DFT results

Ag2Nb4O11 (Cc)
functional: r²SCAN
remark: without LO-TO splitting
maximum zone-center phonon frequency (no LO-TO splitting): 866 cm^-1

BiGeO6Sb (No. 149)
functional: r²SCAN
ΔEf: -1.61 eV per atom

Ag3LaS3 (No. 148), electrons
functional: HSE06+SOC
600 K Seebeck coefficient when doped to 1e+18 carriers per cubic centimeter: -419 uV/K
600 K Seebeck coefficient when doped to 1e+19 carriers per cubic centimeter: -228 uV/K
600 K Seebeck coefficient when doped to 1e+20 carriers per cubic centimeter: -80 uV/K

Nb21S8 (No. 87)
functional: r²SCAN
square root of the per-axis mean-square displacement (MSD) of Nb at 298 K: 0.065 Å
square root of the per-axis mean-square displacement (MSD) of S at 298 K: 0.067 Å

Sc3Rh5B2 (P4/mbm)
functional: r²SCAN
plasma energy ħω_p along a: 2.8 eV
plasma frequency ωp along c: 5.1 eV

CaPt5 (No. 191)
functional: r²SCAN
slope of ω(P) for the highest-energy phonon: 3.3 cm-1/GPa
Grüneisen parameter of the highest-frequency mode: 2.65
lowest Grüneisen parameter among modes from 50 cm-1 upward: -2.7
elastic bulk modulus: 183 GPa

Ba2HoNbO6 (No. 225), holes
functional: r²SCAN+SOC
600 K Seebeck coefficient when doped to 1e+18 carriers per cubic centimeter: 822 uV/K
600 K Seebeck coefficient when doped to 1e+19 carriers per cubic centimeter: 624 uV/K
600 K Seebeck coefficient when doped to 1e+20 carriers per cubic centimeter: 426 uV/K
600 K Seebeck coefficient when doped to 1e+21 carriers per cubic centimeter: 229 uV/K

YGaTe3 (Ama2), holes
functional: HSE06+SOC
900 K Seebeck coefficient when doped to 1e+18 carriers per cubic centimeter: 476 uV/K
900 K Seebeck coefficient when doped to 1e+19 carriers per cubic centimeter: 350 uV/K
900 K Seebeck coefficient when doped to 1e+20 carriers per cubic centimeter: 168 uV/K
900 K Seebeck coefficient when doped to 1e+21 carriers per cubic centimeter: 68 uV/K

ScPSe4 (C2/m)
functional: r²SCAN+rVV10
root-mean-square displacement of selenium atoms along a at 298 K: 0.114 Å
rms displacement of Se along the b axis at 298 K: 0.136 Å
rms displacement of Se along c at 298 K: 0.135 Å

FNa3O9Si3Sn (No. 12), holes
functional: r²SCAN+SOC
remark: The holes are so heavy that they may hop rather than move in bands, which the calculation assumes
600 K Seebeck coefficient when doped to 1e+18 carriers per cubic centimeter: 750 uV/K
600 K Seebeck coefficient when doped to 1e+19 carriers per cubic centimeter: 552 uV/K
600 K Seebeck coefficient when doped to 1e+20 carriers per cubic centimeter: 353 uV/K
600 K Seebeck coefficient when doped to 1e+21 carriers per cubic centimeter: 154 uV/K

Bi2O5Ru (No. 14)
functional: r²SCAN
remark: has imaginary modes; without LO-TO splitting
maximum zone-center phonon frequency (no LO-TO splitting): 662 cm^-1

Al2HgS4 (No. 82), at 600 kelvin
functional: r²SCAN
size of cubic forces relative to harmonic forces in per cent for classical thermal motion: 26
percentage contribution of four-phonon processes to the scattering of heat-carrying phonons: 31
coherences' conductivity κC as a percentage of total lattice thermal conductivity: 15

Al9BaCa2 (No. 166), Al 2p core level, reference: aluminium, in space group 225
functional: r²SCAN
binding energy relative to the Fermi level: 72.32 eV
XPS binding energy shift: -0.38 eV
core-level binding energy shift due to initial-state effects: -0.32 eV
final-state part of the XPS binding energy shift: -0.06 eV

Ag2GeHgSe2Te2 (No. 42)
functional: r²SCAN+rVV10
electronic density of states N(EF) with SO coupling: 0.005 per eV per atom

Gd2O7V2 (No. 2)
functional: r²SCAN+U and HSE06
remark: has imaginary modes
electronic contribution to the dielectric constant: 4.28
refractive index: 2.07
refractive index anisotropy (Δn): 0.098
reflectance in the transparent region below the gap: 0.121
αe: 17.8 Å³ per formula unit
ωLO,max: 929 cm^-1

Al5Bi3O12 (No. 230), at 300 kelvin
functional: r²SCAN
ω at 50% κph accumulation: 45 cm^-1
ω at 90% κph accumulation: 342 cm^-1

SrBiO3 (P21/c), holes
functional: r²SCAN+SOC
remark: The undoped crystal's own electrons and holes change the coefficient by 10 μV/K or more up to 10¹⁸ per cm³ at 600 K and up to 10¹⁹ at 900 K, and the second set's often at heavier doping and lower temperature too. Those values, of which some even have their sign reversed, hang on the gap, and on giving electrons and holes the same relaxation time. r2SCAN usually makes a gap too narrow. HSE06 gives these bands a gap of 1.06 eV
300 K Seebeck coefficient when doped to 1e+18 carriers per cubic centimeter: 644 uV/K
300 K Seebeck coefficient when doped to 1e+19 carriers per cubic centimeter: 446 uV/K
300 K Seebeck coefficient when doped to 1e+20 carriers per cubic centimeter: 249 uV/K
300 K Seebeck coefficient when doped to 1e+21 carriers per cubic centimeter: 81 uV/K

GeIn2S4 (No. 62)
functional: r²SCAN
electron–LO-phonon coupling constant αe: 0.702
electron polaron binding energy: 24 meV
conduction-band polaron mass: 0.32 mₑ
hole Fröhlich coupling constant: 1.17
binding energy E_pol of a hole polaron: 40 meV
hole effective mass including the polaron correction: 0.93 mₑ

SrBi2Ta2O9 (Aea2)
functional: r²SCAN
remark: has imaginary modes; without LO-TO splitting
maximum zone-center phonon frequency (no LO-TO splitting): 937 cm^-1

AsFeTi (No. 189)
functional: r²SCAN
remark: without LO-TO splitting
maximum zone-center phonon frequency (no LO-TO splitting): 305 cm^-1

AgBiZnO4 (Imma)
functional: HSE06+SOC
relaxation-time-normalized electrical conductivity of the undoped crystal parallel to the a axis at 300 K: 0.0038 ×10¹⁸ per Ω m s
relaxation-time-normalized electrical conductivity of the undoped crystal parallel to the a axis at 600 K: 0.36 ×10¹⁸ per Ω m s
relaxation-time-normalized electrical conductivity of the undoped crystal parallel to the a axis at 900 K: 1.8 ×10¹⁸ per Ω m s
relaxation-time-normalized electrical conductivity of the undoped crystal parallel to the b axis at 300 K: 0.0033 ×10¹⁸ per Ω m s
relaxation-time-normalized electrical conductivity of the undoped crystal parallel to the b axis at 600 K: 0.31 ×10¹⁸ per Ω m s
relaxation-time-normalized electrical conductivity of the undoped crystal parallel to the b axis at 900 K: 1.6 ×10¹⁸ per Ω m s

Bi2ClO4Yb (No. 123), at 300 kelvin
functional: r²SCAN
size of cubic forces relative to harmonic forces in per cent for classical thermal motion: 15
percentage contribution of four-phonon processes to the scattering of heat-carrying phonons: 8
coherences' conductivity κC as a percentage of total lattice thermal conductivity: 3

Ir2PdSc3Sn3 (No. 189)
functional: PBEsol+SOC
electron–phonon coupling constant λ: 0.18
share of the total EPC constant due to the three lowest-frequency phonon branches: 35 %
superconducting critical temperature Tc: 0.00 K
anisotropic superconducting transition temperature: 0.00 K
electronic specific heat coefficient γ including electron-phonon enhancement: 4.7 mJ/(K² mol of formula units)
density of states at the Fermi level for both spins: 0.19 per eV per atom

O4SrY2 (No. 63), holes
functional: r²SCAN+SOC
900 K Seebeck coefficient when doped to 1e+18 carriers per cubic centimeter: 840 uV/K
900 K Seebeck coefficient when doped to 1e+19 carriers per cubic centimeter: 642 uV/K
900 K Seebeck coefficient when doped to 1e+20 carriers per cubic centimeter: 444 uV/K
900 K Seebeck coefficient when doped to 1e+21 carriers per cubic centimeter: 249 uV/K

BaCaMgSbP (Cmc21), holes
functional: HSE06+SOC
(PF/τ)_max (300 K): 7.0 ×10¹⁰ W/(m K² s)
(PF/τ)_max (600 K): 16 ×10¹⁰ W/(m K² s)
(PF/τ)_max (900 K): 27 ×10¹⁰ W/(m K² s)

Ag2BaSe2SiTe2 (No. 5)
functional: r²SCAN+rVV10
remark: without LO-TO splitting
maximum zone-center phonon frequency (no LO-TO splitting): 415 cm^-1

MgO6W2 (No. 31)
functional: r²SCAN+U and HSE06
electronic contribution to the dielectric constant: 9.46
ionic dielectric constant: 22.5
refractive index: 3.08
refractive index anisotropy (Δn): 0.256
reflectance in the transparent region below the gap: 0.259
αe: 18.3 Å³ per formula unit

BMgO4Y (No. 62)
functional: r²SCAN
root-mean-square displacement of yttrium atoms along a at 298 K: 0.068 Å
rms displacement of Y along the b axis at 298 K: 0.062 Å
rms displacement of Y along c at 298 K: 0.070 Å
root-mean-square displacement of magnesium atoms along a at 298 K: 0.101 Å
rms displacement of Mg along the b axis at 298 K: 0.114 Å
rms displacement of Mg along c at 298 K: 0.087 Å

BiCdISe2 (No. 12)
functional: HSE06+SOC
thermopower of the undoped material at 900 K assuming DOS-proportional scattering: -725 uV/K

FeSn2(CN)6 (P-3), holes
functional: r²SCAN+SOC
(PF/τ)_max (300 K): 14 ×10¹⁰ W/(m K² s)
(PF/τ)_max (600 K): 25 ×10¹⁰ W/(m K² s)
(PF/τ)_max (900 K): 28 ×10¹⁰ W/(m K² s)

Cr4CuMgSe8 (No. 216)
functional: r²SCAN
minimum copper–selenium bond distance d_min: 2.42 Å
minimum magnesium–selenium bond distance d_min: 2.51 Å
minimum chromium–selenium bond distance d_min: 2.53 Å

monoclinic Cr3Te4
functional: r²SCAN+rVV10
square root of the per-axis mean-square displacement (MSD) of Cr at 0 K: 0.046 Å
square root of the per-axis mean-square displacement (MSD) of Te at 0 K: 0.038 Å